Computed values

Si: silicon with 1 B and 3 N added, and 3 Si removed, structure 653fd5 was studied in PBEsol, where its E − E_start equals 1.26 eV.